DFT results

amorphous ternary oxide containing indium and gallium in a mole ratio of 1 to 5, O atom (bonded to 3 Ga at 1.85 to 1.95 Å), melt-quench model no. 2, without defects by r2SCAN with semicore states (remark: such values missed their lab check; a learned potential made the glass) => quadrupole coupling C_Q of ¹⁷O 5.70 MHz
amorphous InGaZnO4, O atom (bonded to 1 In, 1 Ga and 1 Zn; 3.41 Å from the defect) at an O vacancy (charge 0; the missing O was bonded to 1 In, 2 Ga and 1 Zn; nearest metals In at 1.6 Å, Zn at 2.0 Å, Ga at 2.3 Å, Ga at 2.5 Å and Ga at 2.8 Å) by HSE06 on r2SCAN geometries (remark: such values missed their lab check; a learned potential made the glass) => quadrupole coupling C_Q of ¹⁷O 5.43 MHz